Compound, System, Theory, Result
the second transition state in the aqueous cleavage of the Ge-H bond of Ge(GeH3)2(SiH3)-H (a cluster model of SiGe) by OH⁻, "3 further explicit waters, etchant at 1 mol/L, direct path with no adduct; at this point: H transfer", ωB97M-V/SMD//B3LYP-D4, intrinsic atomic orbital partial charge on the central germanium atom 0.41 e; intrinsic atomic orbital (IAO) charge of the departing hydrogen -0.46 e
fourth transition state in the aqueous cleavage of the Ge-Ge bond of GeF3-GeH3 (a cluster model of germanium) by HF2⁻, "3 further explicit waters, etchant at 1 mol/L, associative path; at this point: 2 H transfers", ωB97M-V/SMD//B3LYP-D4, intrinsic atomic orbital partial charge on the central germanium atom 1.97 e; intrinsic atomic orbital (IAO) charge of the departing germanium -0.34 e